Simulation summary

## SiC (silicon carbide) (P63mc), struck Si lattice atom, 4H polytype, single trajectory of a 42.8 eV PKA on one of the inequivalent sites, coordinated by 4 C, 192-atom supercell at 0 K, recoil direction about 3° from [000-1] and 68° from the direction to a bonded neighbor, impact parameter 0.2 Å with the C atom 3.1 Å ahead
r2SCAN molecular dynamics results
time at which the potential energy reaches its maximum: 41.3 fs
distance between the recoiling atom and its original site at the time of maximum PE: 1.69 Å
C–C distance of closest approach in the simulation cell: 1.39 Å
d_min(C–Si) reached in the cell: 1.22 Å
Si–Si distance of closest approach in the simulation cell: 1.88 Å